DFT results

Rb2PBr5 (I4mm, tetragonal) was studied in PBEsol+D3(BJ) (remark: without LO-TO splitting), where its ω_max(Γ) equals 382 1/cm.

ordered In0.8Al0.2Sb (I-4m2, tetragonal) was studied in vdW-DF2 (remark: without LO-TO splitting), where its ω_max(Γ) equals 268 1/cm.

Within r2SCAN, TaNbCo3Cu (R3m, rhombohedral) (+3% biaxial strain in the (0001) plane) (remark: without LO-TO splitting) is found to have an ω_max(Γ) of 381 1/cm.

Within PBEsol, KBaSb (F-43m) (remark: without LO-TO splitting) is found to have an ω_max(Γ) of 118 1/cm.

VW2 (I4/mmm, tetragonal) was studied in HSE06 (remark: without LO-TO splitting), where its ω_max(Γ) equals 326 1/cm.

Within PET-OMat-S (machine-learned potential), MgAg2SnS4 (P-42m, tetragonal) (remark: without LO-TO splitting) is found to have an ω_max(Γ) of 324 1/cm.

Within r2SCAN, Ti2GaN (R-3m) (remark: without LO-TO splitting) is found to have an ω_max(Γ) of 597 1/cm.

IrRh7 (Fm-3m, cubic) was studied in PET-MAD-S 1.6 (machine-learned potential) (remark: without LO-TO splitting), where its ω_max(Γ) equals 234 1/cm.

Within PBEsol, ReAlPb (I4mm) (remark: without LO-TO splitting) is found to have an ω_max(Γ) of 320 1/cm.

tin selenide (P3m1, trigonal) (+2.4% biaxial strain in the (0001) plane, other dimensions held) was studied in rVV10 (remark: doubtful: it relaxed to a cell whose proportions differ from the given one's by over 8%; without LO-TO splitting), where its ω_max(Γ) equals 160 1/cm.

Within r2SCAN, CuIn (P63/mmc, hexagonal) (+3% uniaxial strain along [1-100]) (remark: doubtful: the k-mesh, or the interpolation on it, may be too coarse; without LO-TO splitting) is found to have an ω_max(Γ) of 241 1/cm.

Within HSE06, YCu4Zn2 (I4/mmm, tetragonal) (+0.75% biaxial strain in the (001) plane) (remark: without LO-TO splitting) is found to have an ω_max(Γ) of 257 1/cm.

Within PET-OMAD-S (machine-learned potential), ZrNH (F-43m, cubic) (remark: without LO-TO splitting) is found to have an ω_max(Γ) of 1151 1/cm.

Within PET-MAD-S 1.6 (machine-learned potential), SrMgC4 (Cmmm, orthorhombic) (remark: without LO-TO splitting) is found to have an ω_max(Γ) of 1962 1/cm.

CaZn2GaSi (I4mm, tetragonal) (on the lattice of SrZn2GaSi) was studied in r2SCAN (remark: without LO-TO splitting), where its ω_max(Γ) equals 328 1/cm.

CaIr2SiP (I4mm) was studied in PET-OMat-S (machine-learned potential) (remark: without LO-TO splitting), where its ω_max(Γ) equals 466 1/cm.